Formula	Space group	Case	Method	Formation energy [eV per atom]	experimental value
BiInNbTe5	P1	-	r2SCAN+rVV10	-0.40	-
LaMnF6	P4/nmm	-	r2SCAN+U	-3.49	-
Sc3LaSi3	P2_1/c, no. 14	-	DFT (r2SCAN)	-0.80	-
AlScCu2O4	P312, no. 149	-	DFT (r2SCAN)	-2.40	-
lithia	P-6, no. 174	-	DFT (r2SCAN)	-1.86	Li2O (antifluorite, Fm-3m): formation enthalpy -598.73 kJ/mol (298 K)
PdAg3YO4	P-1, no. 2	-	DFT (r2SCAN)	-1.20	-
Cr2AuSbO4	P2_1/c, no. 14	-	r2SCAN+U+rVV10	-1.75	-
α-LAH	P2_1/c, no. 14	-	r2SCANh	-0.21	formation enthalpy -28.5 kcal/mol, or -0.206 eV/atom (298 K)
phosphorus(V) oxide	Fdd2, no. 43	-	DFT (r2SCAN)	-2.11	formation enthalpy -3096 kJ/mol for P4O10, or -2.292 eV/atom (orthorhombic, 298 K)
ZrScN	R3m, no. 160	-	DFT (r2SCAN)	-1.42	-
Na4CdO3	Cc	-	r2SCAN+rVV10	-1.35	-
FeGeS2	Pnma, no. 62	-	r2SCAN+rVV10	-0.28	-
CaMgGe2	P21/c	-	DFT (r2SCAN)	-0.39	-
TaHf2C2N	P6_3mc, no. 186	-	DFT (r2SCAN)	-1.27	-
MoZr2GaN5	P1, no. 1	-	DFT (r2SCAN)	-1.19	-
In2SiTe5	P21	-	r2SCAN+rVV10	-0.27	-
GaZnN2	P3m1, no. 156	-	DFT (r2SCAN)	-0.28	-
FeCoGe2	C2/m	-	DFT (r2SCAN)	0.01	-
Ga2HgS2	P-3m1, no. 164	-	r2SCAN+rVV10	-0.42	-
RuTiO4	P2_1/c, no. 14	-	DFT (r2SCAN)	-2.25	-
CrFe3Ru4	Pmm2	no spin	DFT (r2SCAN)	0.31	-
TiCrGd2O6	P2_1/c, no. 14	-	r2SCAN+U	-3.35	-
Al5PdCu4O10	R-3m, no. 166	-	DFT (r2SCAN)	-2.27	-
AlMn3Ti4	R-3m, no. 166	-	DFT (r2SCAN)	-0.15	-
Bi2PoTe2	R-3m, no. 166	-	r2SCAN+D4	-0.21	-
antiperovskite Co3MgC	-	-	DFT (r2SCAN)	0.05	-
RhPt3O5	P4_2/m, no. 84	-	DFT (r2SCAN)	-0.56	-
Cu4Bi2Te3Se2	R-3m, no. 166	-	HSEsol	-0.22	-
Au4MoTe4	Pca21	-	r2SCAN+rVV10	-0.08	-
MnGa2Cl8	Pc	-	r2SCAN+U+rVV10	-1.40	-
RuV2O5	Pmn21	-	r2SCAN+U	-2.03	-
TiCa3O5	Immm, no. 71	spin-unpolarized	DFT (r2SCAN)	-3.23	-